Compound & Space group & Method & Result \\
\hline
MgGe$_3$O$_4$ & I4mm, no. 107 & rVV10 & CBM effective mass 0.89 m_e \\
LiTiRuP & F-43m & optPBE-vdW & V/N 13 Å^3/atom \\